First-principles data

InGa3P3As (Cm), S substituting for P (site 2 of 4), 1 in 12; LDA (remark: doubtful: it includes the strain energy of another functional's geometry); energy of substitution 0.21 eV
TiPt4Se5Te5 (P3m1), neutral Ti interstitial, 45-atom cell, from the pure elements; r²SCAN (remark: doubtful: it includes the strain energy of another functional's geometry); formation energy -1.58 eV
iridium pernitride (P21/c, monoclinic), oxygen-for-nitrogen substitution (site 2 of 2), 1 out of 24; r²SCAN; unit cell dimension a 4.841 angstrom; b 4.894 angstrom; lattice constant c 4.886 angstrom; average distance from the dopant atom to the nearest neighboring atom 1.622 angstrom; ΔV/V (per-atom volumes) 0.621 %
CuRh9Ti2 (P4/mmm, tetragonal), neutral missing copper atom, 48-atom supercell; r²SCAN+rVV10; electronic density of states near the Fermi level (within about 0.4 eV) 0.883 states/eV per atom
CaNi4Si2 (001) (P42/mnm, tetragonal), film 7.2 angstroms in thickness; r²SCAN; average distance from each atom to its closest neighbor 2.352 angstrom; geometric slab thickness excluding atomic radii 6.094 angstrom; shortest interatomic distance 2.229 angstrom
Ag8Cu (P-3m1, trigonal), neutral antisite copper on the silver sublattice (site 4 of 4), 36-atom supercell, Ag-rich conditions; PET-OMat-S (machine-learned potential); formation energy 0.05 eV
La2ScTe6Y3 (P-1, triclinic), neutral antisite scandium on the yttrium sublattice (site 2 of 2), 36 atoms per supercell, pure elements as reference; MACE-MPA-0 (machine-learned potential); formation energy 0.48 eV
LaZnIn (P63mc), Cd substituting for In, 1 in 8; optB88-vdW (remark: doubtful: it includes the strain energy of another functional's geometry); energy of substitution 0.54 eV
CdZn4S3Se2 (I-4m2), (100) surface, 7.8 Å film; vdW-DF2; ionisation energy 5.83 eV
MgNi3 (P-4m2), Pd substituting for Ni (12-fold site), 5.56% Pd; HSE06; electronic density of states near the Fermi level (within about 0.4 eV) 0.611 states/eV per atom
Mg2PN3 (Cmc21), Ni substituting for P, 1 in 6; PBEsol; total spin moment per cell 1 μB; highest spin magnetic moment among all atomic sites 0.471 μB
BaBiY (I4/mmm, tetragonal); PBEsol; calculated energy band gap 0.00 eV
Ge4TaZr5 (P4/m, tetragonal), neutral native germanium interstitial, 30 atoms per supercell, pure elements as reference; PET-MAD-S 1.6 (machine-learned potential); formation energy 0.41 eV
Heusler Co2GaMn, iridium-for-gallium substitution, 1 out of 8; MACE-MPA-0 (machine-learned potential); energy of substitution 1.66 eV
AsLa2Te (10-10) (R-3m, rhombohedral), film 11.4 angstroms in thickness; r²SCAN; surface energy per unit area 1.15 J/m^2
FeHf6In2 (P-62m, hexagonal), lead-for-indium substitution, 1 out of 6; LDA; electronic density of states near the Fermi level (within about 0.4 eV) 1.026 states/eV per atom
FLiO4SiSr2 (P21/m, monoclinic); PBEsol; unit cell dimension a 6.509 angstrom; b 5.386 angstrom; lattice constant c 6.910 angstrom
Fe15Pd (Pm-3m), neutral Fe vacancy (site 1 of 4), 32-atom cell; r²SCAN; average outward displacement of the defect's nearest neighbors -0.129 angstrom; largest displacement of a host atom 0.129 angstrom
Ni5Pt4, (100)-cut slab, roughly 8 Å in thickness, corresponding to a {110} face of the cubic parent; optPBE-vdW; calculated energy band gap 0.00 eV
F6FrMnRb (110) (F-43m, cubic), film 12.5 angstroms in thickness; HSE06; surface energy per unit area 0.12 J/m^2
F6SrZn2 (C2/m, monoclinic), neutral missing zinc atom, 36-atom supercell; vdW-DF-C09 (remark: doubtful); total spin moment per cell 2 μB
C2ScSe2Y3 (11-20) (P3m1, trigonal), film 5.5 angstroms in thickness; r²SCAN; electron affinity χ 3.13 eV
Cl4FK2V (P4/mmm, tetragonal), hafnium-for-vanadium substitution, 1 out of 4; r²SCAN; unit cell dimension a 7.264 angstrom; lattice constant c 3.989 angstrom; ⟨d_NN⟩ (dopant site, 2-fold coordination) 2.000 angstrom; ΔV/V (per-atom volumes) 2.800 %
Ag2CaMg4Sr (Pmm2, orthorhombic); PBEsol (remark: doubtful: the cell and its end members may not have kept one structure); E_mix (ref. SrCaAg6 and SrCaMg6, both Pmm2) -76.92 meV per atom
FeGa4Rh5 (110) (P4/mmm, tetragonal), film 6.3 angstroms in thickness; r²SCAN; average distance from each atom to its closest neighbor 2.542 angstrom; geometric slab thickness excluding atomic radii 4.539 angstrom; shortest interatomic distance 2.492 angstrom
bismuth oxyselenide (100) (C2/c, monoclinic), film 4.1 angstroms in thickness; r²SCAN; ionisation energy 4.76 eV; vs expt.: Bi2O2Se (I4/mmm): ionisation energy 5.1 eV (n-type, valence band level)
AgSnY (10-10) (P63mc, hexagonal), film 4.0 angstroms in thickness; PBEsol; surface energy per unit area 1.31 J/m^2
HfMoN6Ti4 (C2/m, monoclinic); r²SCAN; unit cell dimension a 10.09 angstrom; b 3.031 angstrom; lattice constant c 8.650 angstrom
HfPtRuSi2 (100) (I-4m2, tetragonal), film 7.9 angstroms in thickness; WC (remark: doubtful: it includes the strain energy of another functional's geometry); surface energy per unit area 2.41 J/m^2
Cd2S4SeZn3 (100) (I-4m2, tetragonal), film 3.9 angstroms in thickness; N12; calculated energy band gap 2.46 eV
AlZnZr2, (100)-cut slab, ~11 Å thick ({110} of the parent tetragonal lattice), outermost Al replaced by Ga; r²SCAN; electronic density of states near the Fermi level (within about 0.2 eV) 0.896 states/eV per atom
Al3GaMg2O8 (R3m, rhombohedral); LAK (remark: doubtful: it includes the strain energy of another functional's geometry); heat of formation -3.08 eV atom⁻¹